According to r²SCAN+U, double perovskite MnNiTb₂O₆ has a shear modulus G of 92 GPa and an E-modulus of 239 GPa.
According to r²SCAN+rVV10, CaIn2As2 (space group P63/mmc) has a bulk modulus of 55 GPa.